Computed values

[r2SCAN+D3(BJ)-ATM] LaScAl2O6 (P4/mmm): volume = 10.1 Å³ per atom
[SevenNet-l3i5 (machine-learned potential)] scandium orthotantalate (Cmmm, no. 65): volume = 12.2 Å³ per atom
[rigid-ion Morse (force field)] MgCoO2 (Pmc21), -1.5% biaxial strain in the (001) plane: volume = 11.9 Å³ per atom
[MACE-MPA-0 (machine-learned potential)] Nb-Cu-Co-Ag compound NbCuCoAg (Pmmm, no. 47): volume = 14.7 Å³ per atom